B2GP-PLYP-D3(BJ)//ωB97X-D3(BJ) gives the gas-phase dissociation RhCp(CO) → Rh(CO) + Cp (remark: not checked against measurements; a ground state's spin is unsure) a BDE at 0 K of 3.18 eV.

PBE0-D3(BJ)//ωB97X-D3(BJ) gives the reaction GaClBr2(g) → GaClBr(g) + Br(g) (remark: not checked against measurements) a BDE at 0 K of 3.48 eV.

B2GP-PLYP-D3(BJ)//ωB97X-D3(BJ) predicts that the gas-phase dissociation Mo(NtBu) → Mo + NtBu (remark: not checked against measurements; a ground state's spin is unsure; spin-contaminated) has a BDE at 0 K of 3.73 eV.

CCSD(T)//ωB97X-D3(BJ) predicts that the gas-phase dissociation GaMe(AsH3) → GaMe + AsH3 (remark: not checked against measurements) has a BDE at 0 K of 0.07 eV.

PBE0-D3(BJ)//ωB97X-D3(BJ) gives the reaction FeCl(CO)3(g) → Fe(CO)3(g) + Cl(g) (remark: not checked against measurements; a ground state's spin is unsure) a BDE at 0 K of 3.46 eV.

CCSD(T)//ωB97X-D3(BJ) gives the reaction CF3CHFCHF2(g) → CHF2CHCF3(g) + F(g) (parent molecule: 1,1,1,2,3,3-hexafluoropropane) (remark: not checked against measurements) a BDE at 0 K of 4.69 eV.

ωB97M-V//ωB97X-D3(BJ) gives the gas-phase dissociation SnCl4(NMe3) → SnCl3(NMe3) + Cl (remark: not checked against measurements) a BDE at 0 K of 3.37 eV.

B2GP-PLYP-D3(BJ)//ωB97X-D3(BJ) gives the loss of CO from RuCl2(CO)3 to give RuCl2(CO)2 in the gas phase (remark: not checked against measurements) a BDE at 0 K of 1.44 eV.

PBE0-D3(BJ)//ωB97X-D3(BJ) gives the gas-phase dissociation HfCl3(OPh) → HfCl2(OPh) + Cl (remark: not checked against measurements) a BDE at 0 K of 5.23 eV.

B2GP-PLYP-D3(BJ)//ωB97X-D3(BJ) gives the gas-phase dissociation MoCp(CO)2(NO) → Mo(CO)2(NO) + Cp (remark: not checked against measurements; the double hybrid and the other functionals disagree; spin-contaminated) a BDE at 0 K of 6.05 eV.

ωB97M-V//ωB97X-D3(BJ) predicts that the gas-phase dissociation TeHMe → TeH + CH3 (remark: not checked against measurements) has a BDE at 0 K of 2.18 eV.

ωB97M-V//ωB97X-D3(BJ) predicts that the gas-phase dissociation Ir(EtCp)(C2H4) → Ir(C2H4) + EtCp (remark: not checked against measurements) has a BDE at 0 K of 3.95 eV.